compound; space group; case; functional; third-order force as a percentage of the second-order force for classical thermal displacements; four-phonon share of heat-carrying phonon scattering in per cent; percentage of κ_lat carried by phonon coherences
Nb3Al2C; P4132; at 600 K; DFT (r2SCAN); 16; 5; 3
BaFe2Se3; Pmc21; at 300 K; r²SCAN+rVV10; 21; 21; 27
tetragonal TiGeO4; I-4m2, tetragonal; at 600 K; DFT (r2SCAN); 18; 8; 6
tetragonal MgAl2Te4; I-4, tetragonal; at 600 K; r²SCAN+rVV10; 26; 16; 3
bridgmanite (MgSiO3); Pnma; at 600 K; DFT (r2SCAN); 14; 12; 19
orthorhombic Ni3CoF8; C222, orthorhombic; at 300 K; r²SCAN+U; 21; 9; 5
h-BN; P63/mmc, hexagonal; at 600 K; r²SCAN+rVV10; 13; 15; 0.00
trigonal Zr5Te6; P-3m1, trigonal; at 300 K; r²SCAN+rVV10; 17; 10; 22
hexagonal Bi2Si3O9; P63/m, hexagonal; at 600 K; DFT (r2SCAN); 19; 19; 29
monoclinic Na4Cd2Si3O10; C2/c, monoclinic; at 300 K; DFT (r2SCAN); 16; 14; 25
orthorhombic Al2SnO4; Ama2, orthorhombic; at 300 K; DFT (r2SCAN); 15; 13; 6
triclinic CrPS4; P-1, triclinic; at 600 K; r²SCAN+rVV10; 22; 17; 5
cubic Cs2KCuF6; Fm-3m, cubic; at 300 K; DFT (r2SCAN); 25; 20; 11
tetragonal AgGaGeSe4; I-4, tetragonal; at 300 K; r²SCAN+rVV10; 19; 15; 3
Zn3P2S8; P-4n2; at 600 K; DFT (r2SCAN); 23; 18; 11
Cr2Te2BrCl; Pmm2; at 300 K; r²SCAN+rVV10; 19; 9; 1
monoclinic AgCrP2Se6; C2, monoclinic; at 300 K; r²SCAN+rVV10; 18; 24; 16
orthorhombic PtGeSe; Pca21, orthorhombic; at 600 K; DFT (r2SCAN); 18; 4; 1
rhombohedral ScAlCO; R-3m, rhombohedral; at 300 K; DFT (r2SCAN); 14; 5; 2
hexagonal InS; P63/mmc, hexagonal; at 600 K; r²SCAN+rVV10; 26; 24; 2
monoclinic Ba2CaAl2P4; C2/m, monoclinic; at 300 K; r²SCAN+rVV10; 18; 6; 3
monoclinic MnSc2Se4; C2/m, monoclinic; at 600 K; DFT (r2SCAN); 27; 14; 16
monoclinic MnV2Se2S2; C2/m, monoclinic; at 600 K; DFT (r2SCAN); 24; 14; 13
ThSe2; Pnma; at 600 K; r²SCAN+rVV10; 22; 15; 21